Simulation summary

gas-phase ligand exchange Nb((CH3)3CN)(N(CH3)2)3 + Zn(C2H5)2 → Nb((CH3)3CN)(N(CH3)2)2(C2H5) + Zn(N(CH3)2)(C2H5) by ωB97X-D3(BJ) -> ΔrS(298 K, 1 bar) 28.8 J/(mol K), ZPE correction to ΔH_rxn -2.1 kJ/mol
gas-phase silylation Ir(hfac)(CO)2 + Si2H6 → Ir(SiH3)(CO)2 + SiH3OC(CF3)(CHC(CF3)(O)), hfac: hexafluoroacetylacetonate by ωB97X-D3(BJ) -> ΔrS(298 K, 1 bar) 48.3 J/(mol K), ZPE correction to ΔH_rxn 1.4 kJ/mol
vapor-phase ligand metathesis of Si(OCH3)4 with Zn(C2H5)2 giving Si(CH2CH3)(OCH3)3 and Zn(C2H5)(CH3O) by ωB97X-D3(BJ) -> ΔrS(298 K, 1 bar) 21.7 J/(mol K), ZPE correction to ΔH_rxn -0.7 kJ/mol
gas-phase ligand exchange Cu(iPr-amd) + Al(N(CH3)2)3 → Cu(N(CH3)2) + Al(N(CH3)2)2(iPr-amd), iPr-amd: N,N'-diisopropylacetamidinate by ωB97X-D3(BJ) -> ΔrS(298 K, 1 bar) 8.5 J/(mol K), ZPE correction to ΔH_rxn -2.3 kJ/mol
bimolecular oxidative-addition reaction between PtCl2(CO)(g) and PH3(g) producing PtH(PH2)Cl2(CO)(g) by ωB97X-D3(BJ) (remark: a species has a lower, rearranged form; the bond is only partly broken in the product) -> ΔrS(298 K, 1 bar) -149.4 J/(mol K), ZPE correction to ΔH_rxn 8.5 kJ/mol
bimolecular gas-phase abstraction step O + GeH4 → GeH3 + OH by ωB97X-D3(BJ) -> ΔrS(298 K, 1 bar) 35.1 J/(mol K), ZPE correction to ΔH_rxn -3.3 kJ/mol
the gas-phase protolysis Rh(MeCp)(chd) + CH3OH → Rh(CH3O)(chd) + MeCpH, MeCpH: 1-methylcyclopentadiene, chd: 1,3-cyclohexadiene by ωB97X-D3(BJ) -> ΔrS(298 K, 1 bar) 31.2 J/(mol K), ZPE correction to ΔH_rxn -3.4 kJ/mol
bimolecular oxidative-addition reaction between Pt(CH3)2(CO)2(g) and CH4(g) producing PtH(CH3)3(CO)2(g) by ωB97X-D3(BJ) (remark: the path may end in a higher isomer of the product) -> ΔrS(298 K, 1 bar) -142.4 J/(mol K), ZPE correction to ΔH_rxn 5.0 kJ/mol